Computed values

triclinic ordered BeZn1.5Cd0.5Se1.5S0.5Te (No. 1) by r2SCAN+SOC → energy of mixing from Be2Zn3CdSe4Te2 and Be2Zn3CdS4Te2 in the P1 structure 2.019 meV/atom
triclinic ordered BeZn1.5Cd0.5SeSTe (No. 1) by LDA (remark: doubtful: it includes the strain energy of another functional's geometry) → energy of mixing from Be2Zn3CdSe4Te2 and Be2Zn3CdS4Te2 in the P1 structure 11.31 meV/atom